Calculated properties

We ran r2SCAN on IO8RbSe2 (C2/m) and found that its mh* along b is 3.6 m0 and its valence-band hole effective mass at an angle of 4° to a is 5.4 m0. We ran r2SCAN+rVV10 on AlAsS4 (P-42c) and found that its effective hole mass parallel to the ab plane is 1.6 m0 and its c-axis hole effective mass is 1.3 m0. We ran r2SCAN on lanthanum tetraphosphate (C2221) and found that its m*h,a is 1.9 m0 and its c-axis hole effective mass is 20 m0. When BaBr4Co (I41/amd) is calculated with r2SCAN+U+rVV10, the effective hole mass parallel to the ab plane is 21 m0 and the c-axis hole effective mass is 6.6 m0.